Calculated properties

| Crystal | Functional | Remark | Result |
|---|---|---|---|
| ruthenium grain-boundary diffusion along the CSL Σ5 (310)[001] symmetric tilt boundary in face-centred cubic copper | DFT (r2SCAN) | this method missed its lab check; may depend on the cell's width | activation energy for diffusion along [1-30] (including any defect formation energy) 1.80 eV; minimum activation energy over directions, referenced to bulk diffusion -1.00 eV; Qgb,min − Q_bulk + E_seg -1.28 eV |
| Al diffusion along the Σ13 (431)[-111] symmetric tilt grain boundary in bcc Mo | DFT (r2SCAN) | this method missed its lab check | activation energy for diffusion along [-111] (including any defect formation energy) 2.54 eV; activation energy for diffusion along [2-57] (including any defect formation energy) 2.98 eV; minimum activation energy over directions, referenced to bulk diffusion -1.91 eV; Qgb,min − Q_bulk + E_seg -2.06 eV |
| Pd diffusion along the symmetric tilt grain boundary of hcp Ru with boundary plane (10-11) and tilt axis [1-210] | DFT (PBEsol) | the same calculation in r2SCAN missed its lab check | activation energy for diffusion along [1-210] (including any defect formation energy) 3.94 eV; activation energy for diffusion along [10-1-2] (including any defect formation energy) 4.59 eV; minimum activation energy over directions, referenced to bulk diffusion -1.35 eV; Qgb,min − Q_bulk + E_seg -1.47 eV |
| intragranular diffusion of S in bulk Ir | RPBE+D4 | the same calculation in r2SCAN missed its lab check | activation energy for diffusion (including any defect formation energy) 3.59 eV |
| diffusion of silicon along the Σ3 (112)[1-10] symmetrical tilt grain boundary in body-centered cubic tungsten | DFT (r2SCAN) | this method missed its lab check | activation energy for diffusion along [1-10] (including any defect formation energy) 4.90 eV; activation energy for diffusion along [11-1] (including any defect formation energy) 4.81 eV; minimum activation energy over directions, referenced to bulk diffusion -0.44 eV; Qgb,min − Q_bulk + E_seg -0.86 eV |
| B grain boundary diffusion along the Σ9 (114)[1-10] symmetric tilt boundary in fcc Rh | DFT (r2SCAN) | this method missed its lab check | activation energy for diffusion along [1-10] (including any defect formation energy) 0.89 eV; activation energy for diffusion along [22-1] (including any defect formation energy) 2.14 eV; minimum activation energy over directions, referenced to bulk diffusion -1.28 eV; Qgb,min − Q_bulk + E_seg -1.89 eV |